DFT results

PBEsol gives the band of the P-H stretch of PH2 bonded to Si (2 modes per cell) at the reacting site after the step PH3(g) → PH2* + H* (at the two atoms of one dimer (bare Si and bare C)) on clean 2×1-reconstructed Si(001) surface (slab model with a cell area of 2.4 nm²) (remark: not checked against measurements; the product may have lower forms; rough, from few k-points) an IR intensity per cell summed over both in-plane directions of 14 km/mol.